RPBE//r2SCAN+rVV10 predicts that methoxytrimethylsilane adsorbed on bare (0001) face of ruthenium (lateral cell area: 1.01 nm²) (remark: not checked against measurements) has an E_ads of the molecule (negative = bound) of 0.65 eV.